According to harmonic transition-state theory on RPBE//rev-vdW-DF2, the reaction Al(iPr-amd)Cl2* → AlCl2* + iPr-amd* on Al/Cu-terminated θ-CuAl2(101) (iPr-amd: N,N'-diisopropylacetamidinate) (remark: the reactant is unbound in this method, so this means little) has a log10 of the forward rate constant in s⁻¹ at 200 °C of 0.3, a log10 of the forward rate constant in s⁻¹ at 300 °C of 2.4 and a log10 of the forward rate constant in s⁻¹ at 400 °C of 4.0.
According to harmonic transition-state theory on r²SCAN+rVV10//rev-vdW-DF2, the reaction MoH2Cp2* → MoH2(Cp)* + (Cp)* on Mo(321) precovered with 6.6 CO per nm² (1.67 nm² cell) (remark: the same calculation in rev-vdW-DF2 missed its lab check on clean surfaces' barriers; an adsorbate's ring lies on the surface, and has nearly left its metal; the barrier may be too high, as the path starts above the reactants' lowest state; may be too fast, as any rise to the separated fragments isn't counted) has a log10 of the forward rate constant in s⁻¹ at 200 °C of 7.9, a log10 of the forward rate constant in s⁻¹ at 300 °C of 8.7 and a log10 of the forward rate constant in s⁻¹ at 400 °C of 9.3.
According to harmonic transition-state theory on RPBE//rev-vdW-DF2, N,N'-dimethylacetamidinate (Me-amd) dissociation Al(Me-amd)(CH3)* → Al(CH3)* + Me-amd* on Al/Ru-terminated RuAl(110) (Me-amd: N,N'-dimethylacetamidinate) has a log10 of the forward rate constant in s⁻¹ at 200 °C of 3.2, a log10 of the forward rate constant in s⁻¹ at 300 °C of 4.5, a log10 of the forward rate constant in s⁻¹ at 400 °C of 5.3 and a log10 k_b (s⁻¹ per site, unit coverages) at 300 °C of 3.6.
According to harmonic transition-state theory on optB88-vdW//rev-vdW-DF2, the reaction Ni(CH2CHCH2)(Cp)* → Ni(CH2CCH2)(Cp)* + H* on Si-terminated NiSi2(111) precovered with 5.2 CH3 per nm² (1.15 nm² cell) (remark: the same calculation in rev-vdW-DF2 missed its lab check on clean surfaces' barriers; DFT didn't follow the whole path; may be too fast, as any rise to the separated fragments isn't counted) has a log10 of the forward rate constant in s⁻¹ at 200 °C of -4.5, a log10 of the forward rate constant in s⁻¹ at 300 °C of -1.3, a log10 of the forward rate constant in s⁻¹ at 400 °C of 1.0 and a common logarithm of the reaction probability per surface collision from the gas phase at 300 °C, layer blocking not included of -13.1.
At the harmonic transition-state theory on rev-vdW-DF2 level, CH3OH* → CH2OH* + H* on EtCp-precovered Ru(10-15) (1.8 EtCp/nm²) (1.69 nm² cell) (remark: this method missed its lab check on clean surfaces' barriers) shows a log10 of the forward rate constant in s⁻¹ at 200 °C of 8.0, a log10 of the forward rate constant in s⁻¹ at 300 °C of 8.8, a log10 of the forward rate constant in s⁻¹ at 400 °C of 9.5 and a log10 k_b (s⁻¹ per site, unit coverages) at 300 °C of 3.5.
At the harmonic transition-state theory on r²SCAN+rVV10//rev-vdW-DF2 level, the reaction (CH3)2NNH2* → CH3N(CH2)NH2* + H* on Ir(111) precovered with 7.8 NH per nm² (1.03 nm² cell) (remark: the same calculation in rev-vdW-DF2 missed its lab check on clean surfaces' barriers; the layer has a lower arrangement that the search missed; may be too fast, as any rise to the separated fragments isn't counted) shows a log10 of the forward rate constant in s⁻¹ at 200 °C of 0.2, a log10 of the forward rate constant in s⁻¹ at 300 °C of 2.4, a log10 of the forward rate constant in s⁻¹ at 400 °C of 3.9 and a common logarithm of the reaction probability per surface collision from the gas phase at 300 °C, layer blocking not included of -7.0.
According to harmonic transition-state theory on rev-vdW-DF2, CH3NCH* → CH3NC* + H* on Ni(111) (remark: this method missed its lab check on barriers) has a log10 of the forward rate constant in s⁻¹ at 200 °C of 6.9, a log10 of the forward rate constant in s⁻¹ at 300 °C of 8.1, a log10 of the forward rate constant in s⁻¹ at 400 °C of 9.0 and a log10 k_b (s⁻¹ per site, unit coverages) at 300 °C of 3.8.
At the harmonic transition-state theory on RPBE//rev-vdW-DF2 level, SiClI(ads) → SiCl(ads) + I(ads) on HfSi(210) (Si termination, b < c < a setting) shows a log10 of the forward rate constant in s⁻¹ at 200 °C of 11.2, a log10 of the forward rate constant in s⁻¹ at 300 °C of 11.4, a log10 of the forward rate constant in s⁻¹ at 400 °C of 11.6 and a log10 k_b (s⁻¹ per site, unit coverages) at 300 °C of 9.6.
According to harmonic transition-state theory on optB88-vdW//rev-vdW-DF2, the reaction Ti(CH3)(Cp)* → Ti(CH3)* + (Cp)* on Si/Ti-terminated C54-TiSi2(131) (axes a < b < c) (remark: the same calculation in rev-vdW-DF2 missed its lab check on barriers; the saddle has no imaginary mode on a rigid slab; the surface itself rearranges; the barrier may be too low, as DFT didn't follow the whole path; a much lower path may exist; DFT didn't follow the whole path) has a log10 of the forward rate constant in s⁻¹ at 200 °C of -5.6, a log10 of the forward rate constant in s⁻¹ at 300 °C of -2.4, a log10 of the forward rate constant in s⁻¹ at 400 °C of -0.1 and a log10 k_b (s⁻¹ per site, unit coverages) at 300 °C of 4.9.
According to harmonic transition-state theory on RPBE//rev-vdW-DF2, the reaction SiBr3Cl* → SiBr3* + Cl* on Si-terminated ZrSi2(021) (axes c < a < b) (remark: DFT didn't follow the whole path; the reactant is unbound in this method, so this means little) has a log10 of the forward rate constant in s⁻¹ at 200 °C of 7.0, a log10 of the forward rate constant in s⁻¹ at 300 °C of 8.0 and a log10 of the forward rate constant in s⁻¹ at 400 °C of 8.6.
According to harmonic transition-state theory on RPBE//rev-vdW-DF2, the reaction Ni(EtCp)2* → Ni(cyclo[C(CHCH3)CHCHCHCH])(EtCp)* + H* on Ni/Si-terminated NiSi(111) precovered with 7.8 Ni per nm² (1.54 nm² cell) (remark: an adsorbate's ring lies on the surface, and has nearly left its metal; may be too fast, as any rise to the separated fragments isn't counted) has a log10 of the forward rate constant in s⁻¹ at 200 °C of 9.8, a log10 of the forward rate constant in s⁻¹ at 300 °C of 10.5 and a log10 of the forward rate constant in s⁻¹ at 400 °C of 11.0.
At the harmonic transition-state theory on RPBE//rev-vdW-DF2 level, the reaction Al(CH3CH(CH2)CH3)2(dmap)* → Al(CH3CH(CH2)CH3)(dmap)* + CH3CH(CH2)CH3* on Al-terminated NiAl(100) (dmap: 1-dimethylamino-2-propoxide) shows a log10 of the forward rate constant in s⁻¹ at 200 °C of 8.4, a log10 of the forward rate constant in s⁻¹ at 300 °C of 9.1, a log10 of the forward rate constant in s⁻¹ at 400 °C of 9.6, a log10 k_b (s⁻¹ per site, unit coverages) at 300 °C of -0.6 and a log10 of the reactive sticking coefficient at 300 °C of -7.9.